Computed values

crystal & space group & method & result \\
\hline
RbCaCuH4 & P21/m & DFT-r2SCAN & electric field gradient (EFG) V$_{zz}$ at rubidium nuclei 4.18 ×10²¹ V/m²; asymmetry parameter of the electric field gradient at Rb 0.90; absolute value of the nuclear quadrupole coupling constant of rubidium 13.5 MHz; highest nuclear quadrupole resonance frequency of rubidium 7.61 MHz; electric field gradient (EFG) V$_{zz}$ at calcium nuclei -1.35 ×10²¹ V/m²; asymmetry parameter of the electric field gradient at Ca 0.21 \\
Ta-Mo-Fe compound TaMoFe$_{4}$ & F-43m & DFT-r2SCAN & electric field gradient (EFG) V$_{zz}$ at tantalum nuclei 0.00 ×10²¹ V/m²; electric field gradient (EFG) V$_{zz}$ at molybdenum nuclei 0.00 ×10²¹ V/m²; electric field gradient (EFG) V$_{zz}$ at iron nuclei -3.66 ×10²¹ V/m²; asymmetry parameter of the electric field gradient at Fe 0.00 \\
molybdenum carbide Mo$_{5}$C$_{2}$ & C2/c & DFT-r2SCAN & electric field gradient (EFG) V$_{zz}$ at carbon nuclei -0.14 ×10²¹ V/m²; asymmetry parameter of the electric field gradient at C 0.78 \\
Ti-Nb-Au compound Ti$_{4}$NbAu$_{3}$ & P4/mmm & DFT-r2SCAN & electric field gradient (EFG) V$_{zz}$ at niobium nuclei 9.06 ×10²¹ V/m²; asymmetry parameter of the electric field gradient at Nb 0.00; absolute value of the nuclear quadrupole coupling constant of niobium 70.1 MHz; highest nuclear quadrupole resonance frequency of niobium 11.7 MHz \\
barium europium magnesium antimonide BaEuMgSb$_{2}$ & Cmc2$_{1}$ & r2SCAN+rVV10 & electric field gradient (EFG) V$_{zz}$ at barium nuclei 4.94 ×10²¹ V/m²; asymmetry parameter of the electric field gradient at Ba 0.55; absolute value of the nuclear quadrupole coupling constant of barium 28.2 MHz; highest nuclear quadrupole resonance frequency of barium 14.8 MHz; electric field gradient (EFG) V$_{zz}$ at europium nuclei 6.62 ×10²¹ V/m²; asymmetry parameter of the electric field gradient at Eu 0.13 \\
palladium chromium titanium oxide PdCrTiO$_{6}$ & P4$_{2}$nm & DFT-r2SCAN & electric field gradient (EFG) V$_{zz}$ at chromium nuclei -7.83 ×10²¹ V/m²; asymmetry parameter of the electric field gradient at Cr 0.26; absolute value of the nuclear quadrupole coupling constant of chromium 28.4 MHz; highest nuclear quadrupole resonance frequency of chromium 14.4 MHz; electric field gradient (EFG) V$_{zz}$ at titanium nuclei 1.96 ×10²¹ V/m²; asymmetry parameter of the electric field gradient at Ti 0.46 \\
Ti-V-Mo compound TiV$_{4}$Mo$_{3}$ & P4/mmm & DFT-r2SCAN & electric field gradient (EFG) V$_{zz}$ at titanium nuclei -0.02 ×10²¹ V/m²; electric field gradient (EFG) V$_{zz}$ at vanadium nuclei -1.32 ×10²¹ V/m²; asymmetry parameter of the electric field gradient at V 0.89; absolute value of the nuclear quadrupole coupling constant of vanadium 1.66 MHz; highest nuclear quadrupole resonance frequency of vanadium 0.325 MHz \\
Sr-Mg compound Sr$_{8}$Mg & I4/mmm & DFT-r2SCAN & electric field gradient (EFG) V$_{zz}$ at magnesium nuclei -0.01 ×10²¹ V/m² \\